Q: What does HSE06+D3 give for As4S5 (space group P2_1/m, No. 11)?
A: The calculated lowest direct bandgap is 2.978 eV.

Task: estimate the DFT-PBEsol result for Mg3Pb4S7 (space group R-3m).
Answer: D(E) averaged from about 0.4 eV below to about 0.4 eV above EF 0.045 states/eV per atom